First-principles data

Within RPBE//r2SCAN+rVV10, the reaction O-AlMeCl* + N2O → O-AlCl(OMe)* + N2 (oxidant's insertion; following O-H* + AlMe2Cl → O-AlMeCl* + CH4; the grafted Al is bonded to one O and one OH of the surface) on α-cristobalite SiO2(101) with a single-silanol surface concentration of 4.9 × 10¹⁴ cm⁻² (1.63 nm² surface cell) (remark: not checked against measurements) is found to have an adsorption energy before reaction (negative if bound) of 0.04 eV, a reaction energy (from the separated reactants to the separated products) of -2.99 eV, a reaction energy (from the separated reactants to the adsorbed products, before desorption) of -2.88 eV and a desorption energy of the gaseous product of -0.11 eV.